hybrid DFT (HSE06) predicts that the v_Hf–Si_Hf complex in monoclinic HfO₂ (space group P2₁/c, monoclinic) (remark: the host may rearrange around Si_Hf–v_Hf(0); Si_Hf–v_Hf can rearrange into a lower defect) has a net spin moment (charge 0) of 0 μB.

r2SCAN with HSE06 band edges predicts that Tb on Pb's site in tetragonal PbTiO3 (space group P4mm) (remark: further charges may be stable; 4f levels left out) has a transition level above valence band (+1/0) of 3.01 eV and a transition level below conduction band (+1/0) of 0.05 eV.

DFT (r2SCAN) gives a dilute Rh solute in fluorite-type PtSn2 (space group Fm-3m) (remark: it replaces Pt; with a chemical potential of -1.31 eV for the replaced atom) a heat of solution from its element of -1.40 eV.

hybrid DFT (HSE06) gives a Hᵢ center in BaAgSb (space group P6₃/mmc, hexagonal) a transition level above valence band (0/-1) of 0.00 eV and a transition level below conduction band (0/-1) of 0.51 eV.

hybrid DFT (HSE06) predicts that the (001) surface of MgNiO2 (space group P4/mmm) (ending in MgO over NiO, from the bulk band edges) has an electron affinity of 0.72 eV.

DFT (r2SCAN) gives the (100) facet of NdNi₄Cd (space group F-43m, cubic) (outermost layer Cd, subsurface 2 Ni) a work function of 4.24 eV.

DFT (r2SCAN) gives the (10-10) facet of La₅Si₃O₁₃ (space group P6₃/m, hexagonal) (outermost layer 2 O, subsurface SiO) a surface energy of 0.66 J/m2.

DFT (r2SCAN) predicts that the (100) facet of L21 Ni₂CuSn (outermost layer CuSn, subsurface 2 Ni) has a work function of 4.40 eV.